Crystal & Symmetry & Theory & Heat of formation [eV per atom] \\
\hline
KNaCaNbAs3 & Pnma & r2SCAN meta-GGA & -0.78 \\
NiTeO$_3$ & P6$_3$22 & r2SCAN+U & -1.21 \\